Within DFT (LDA), a Mg-on-In substitution (next to 2 P and 2 Sb) in ordered In0.4Ga0.6P0.4Sb0.6 (Cm) (1 in every 6 substituted) (remark: doubtful: it includes the strain energy of another functional's geometry) is found to have a substitution energy of -0.3 eV.

Within DFT-PBEsol, a Se-on-O substitution (site 2 of 3) in high-temperature barium metasilicate (1 in every 24 substituted) is found to have a substitution energy of 3.6 eV.

A Li-on-Au substitution (7-fold site) in Au3Sn2Sb2 (C2/m) (1 in every 12 substituted) was studied in r2SCAN+SOC (remark: doubtful: it includes the strain energy of another functional's geometry), where its substitution energy equals -0.2 eV.

Within OFR2, a P-on-Te substitution in Sc4As3Te (Cmmm) (1 in every 4 substituted) (remark: doubtful: it includes the strain energy of another functional's geometry) is found to have a substitution energy of -0.7 eV.

A Si-on-In substitution (next to 2 N) in In4N3As (Pmm2) (1 in every 16 substituted) was studied in MACE-MPA-0 (machine-learned potential), where its substitution energy equals -0.9 eV.

Te substituting for S (site 2 of 3) in Cu2MnSiS4 (Pmn21) (1 in 16) was studied in DFT-r2SCAN, where its substitution energy equals 1.5 eV.

Within DFT-HSE06, Li substituting for Pt (site 2 of 2) in D024 TiPt3 (P63/mmc) (1 in 24) is found to have a substitution energy of 0.4 eV.

Within DFT-PBEsol, a Zn-on-Au substitution in BaAuGe (P6_3/mmc) (1 in every 8 substituted) is found to have a substitution energy of 0.4 eV.

Within SevenNet-l3i5 (machine-learned potential), an O-on-N substitution in Zr3GeN (Cmcm) (1 in every 6 substituted) is found to have a substitution energy of -1.0 eV.

Within BEEF-vdW, Sn substituting for Ti (site 1 of 3) in MgTi5N6 (C2/m) (1 in 15) (remark: doubtful: it includes the strain energy of another functional's geometry) is found to have a substitution energy of 6.1 eV.

Within MACE-MPA-0 (machine-learned potential), a Pb-on-Mg substitution in Mg4IrCu (I422) (1 in every 32 substituted) is found to have a substitution energy of 0.6 eV.

Within PET-OMat-S (machine-learned potential), an Au-on-Cu substitution (site 2 of 2) in BaSrCu (P1) (1 in every 12 substituted) is found to have a substitution energy of -1.3 eV.

Within vdW-DF, a Bi-on-Sb substitution (site 4 of 4) in Ga5AlAs2Sb4 (Pmm2) (1 in every 8 substituted) (remark: doubtful: it includes the strain energy of another functional's geometry) is found to have a substitution energy of 0.5 eV.

Within MACE-MPA-0+D3(BJ) (machine-learned potential), an As-on-S substitution (site 3 of 4) in ordered SnS1.6Se0.4 (P-3m1) (1 in every 24 substituted) is found to have a substitution energy of 1.6 eV.

Within DFT-PBEsol, a Se-on-S substitution in cobalt arsenic sulfide (Pmn2_1) (1 in every 8 substituted) is found to have a substitution energy of 0.5 eV.

Within SevenNet-0 (machine-learned potential), a Si-on-Al substitution in TiMo5Al2 (P-4m2) (1 in every 8 substituted) is found to have a substitution energy of -0.7 eV.

A Si-on-Ga substitution (site 2 of 2) in CdGa4O7 (C2/c) (1 in every 8 substituted) was studied in DFT-PBEsol, where its substitution energy equals -1.6 eV.

Ag on a lattice site in vanadium metal (Im-3m) (1 in every 54 substituted) was studied in DFT-r2SCAN (remark: doubtful), where its substitution energy equals 0.4 eV.

Within DFT-HSE06, Pt substituting for Au (next to 4 In and 4 Sb) in Au3In3BiSb2 (P3m1) (1 in 12) (remark: doubtful) is found to have a substitution energy of -1.3 eV.

A Sb-on-Ta substitution (site 1 of 2) in SrTa4O11 (P6_322) (1 in every 8 substituted) was studied in DFT-r2SCAN (remark: doubtful), where its substitution energy equals 5.5 eV.

As substituting for S in Mg2CuGaS4 (I-42m) (1 in 16) was studied in DFT-HSE06 (remark: doubtful: the cell isn't fully relaxed), where its substitution energy equals 2.7 eV.

Within OFR2, a Zn-on-Ga substitution in RuPdGaAl (F-43m) (1 in every 8 substituted) (remark: doubtful: it includes the strain energy of another functional's geometry) is found to have a substitution energy of 0.0 eV.

Within SevenNet-l3i5 (machine-learned potential), Si substituting for Al (site 1 of 2) in Ga4Al2N3P3 (P2) (1 in 8) is found to have a substitution energy of 0.7 eV.

A Rh-on-Pt substitution (site 2 of 2) in HfSnPt2Se8 (P2/m) (1 in every 4 substituted) was studied in vdW-DF2 (remark: doubtful: it includes the strain energy of another functional's geometry), where its substitution energy equals -0.1 eV.